DFT results

Calculations on the band of the Hf-O stretch of OH bonded to Hf (the highest in wavenumber of 3 such; one mode per cell) at the reacting site before the step Hf-O-H* + AlMe3 → Hf-O-AlMe2* + CH4 (earlier: HfCl4 binds at O-H and loses Cl as HCl, then H2O replaces the grafted group's Cl with OH, releasing HCl (three times)) on α-cristobalite SiO2(101) with 4.9 single silanols per nm² (1.6 nm² cell) with rev-vdW-DF2 (remark: such values missed their lab check in r2SCAN+rVV10; less sure, as it couples to atoms that were held) yield a harmonic wavenumber of 684 cm-1.
With r2SCAN+rVV10, we obtain for the band of the bend of OH bonded to Ga (mixed with the bend of OH bonded to two Zn; one mode per cell) at the reacting site before the step O-H* + O-SiH2(NEt2)* → (O)2SiH2* + HNEt2 (earlier: SiH2(NEt2)2 binds at O-H and loses NEt2 as HNEt2) on amorphous InGaZnO4 surface carrying 6.9 × 10¹⁴ OH/cm² (supercell cross-section 1.2 nm²) (remark: such values missed their lab check in r2SCAN+rVV10; one small patch, and a learned potential made the glass) a harmonic wavenumber of 826 cm-1.
Calculations on Sc on Si's site next to interstitial F in 4H-SiC (space group P63mc) (4H polytype, charge -2, Cs symmetry, local vibrational mode: the 3rd highest of 4, mostly of atoms other than the defect's F, in a phonon gap) with r2SCAN meta-GGA (remark: its lab check passed, but had no case like this) yield a harmonic wavenumber of 670 cm-1.
Calculations on the band of the skeletal bend at Mo bonded to three Cl and three O (mixed with the skeletal bend at Hf bonded to Cl and six O; one mode per cell) at the reacting site after the step O-H* + MoOCl4 → O-MoOCl3* + HCl on hydroxylated monoclinic HfO2(-111), with 2.3 terminal OH and 2.3 bridging OH per nm² (1.3 nm² cell) with DFT (PBEsol) (remark: such values missed their lab check in r2SCAN+rVV10; other bonds also changed, which the equation doesn't show; the product may have lower forms) yield a harmonic wavenumber of 360 cm-1.
With r2SCAN+rVV10, we obtain for the band of the rock of CH3 bonded to Ga (mixed with the bend of SiH bonded to three Si; the 3rd highest in wavenumber of 3 such; one mode per cell) at the reacting site after the step Ga(CH3)3(g) → Ga(CH3)2* + CH3* (at two bonded surface atoms (bare Si and bare Si)) on H-terminated Si(110) (apart from the reaction site) (supercell cross-section 1.3 nm²) (remark: the product may have lower forms) a harmonic wavenumber of 613 cm-1 and a harmonic wavenumber with D in place of H of 458 cm-1.
Calculations on the band of the S-H stretch of weakly hydrogen-bonded SH2 bonded to Zn (one mode per cell) at the reacting site after the step S-H* + HfCl4 → S-HfCl3* + HCl on cubic (zinc-blende) ZnS(110) with H2S adsorbed two-thirds molecularly and one-third dissociatively as SH and H, at one molecule per surface Zn site (supercell cross-section 1.2 nm²) with r2SCAN+rVV10 (remark: the product may have lower forms) yield a harmonic wavenumber of 2435 cm-1 and a harmonic wavenumber with D in place of H of 1750 cm-1.
With DFT (PBEsol), we obtain for the band of the Si-N stretch of NH2 bonded to Hf and Si (mixed with the rock of NH2 bonded to Hf and Si; one mode per cell) at the reacting site after the step N-H* + HfCl4 → N-HfCl3* + HCl on (10-10) face of beta-Si3N4 carrying 4.5 NH2 sites and 4.5 NH sites per nm² (supercell cross-section 1.3 nm²) (remark: such values missed their lab check in r2SCAN+rVV10; the product may have lower forms) a harmonic wavenumber of 709 cm-1.
Calculations on the Ge(Al)–H(i) center in wurtzite AlN (charge 0, Cs symmetry, local vibrational mode: the 2nd highest of 3) with HSE06 at r2SCAN's lattice yield a harmonic wavenumber of 1611 cm-1.